Q: What does rev-vdW-DF2 give for adsorbed TaF5 reacting with adsorbed H to give adsorbed TaF4 plus adsorbed HF on the Si-terminated (10-12) surface of TaSi2 precovered with 13.8 H per nm² (A = 1.53 nm²) (remark: the barrier may be too high, as the path starts above the reactants' lowest state; the surface itself rearranges; the layer rearranges into a higher form than its reference, and a lower one may exist; the barrier may be too low, as DFT didn't follow the whole path; DFT didn't follow the whole path)?
A: The tantalum-fluorine distance in the activated complex (bond being broken) is 2.17 Å, the F-H bond length in the transition state (forming bond) is 1.19 Å, the abs(ν_imag) at the TS, rigid slab is 982 cm-1, the q_ads(TS), net Bader charge is -0.17 e and the zero-point energy correction to the forward activation energy is -0.11 eV.